Calculated properties

- trigonal KBaVCl6 (P-31c, no. 163): r²SCAN+U+rVV10 field gradient Vzz (K) 0.92 ×10²¹ V/m², field gradient's asymmetry (K) 0.00, quadrupole coupling size (K) 1.34 MHz, highest NQR line (K) 0.669 MHz, field gradient Vzz (Ba) 9.22 ×10²¹ V/m², field gradient's asymmetry (Ba) 0.00
- monoclinic Tl2PbHfTe4 (C2/c, no. 15): r²SCAN+rVV10 field gradient Vzz (Tl) -3.48 ×10²¹ V/m², field gradient's asymmetry (Tl) 0.92, field gradient Vzz (Pb) -4.78 ×10²¹ V/m², field gradient's asymmetry (Pb) 0.41, field gradient Vzz (Hf) -2.01 ×10²¹ V/m², field gradient's asymmetry (Hf) 0.76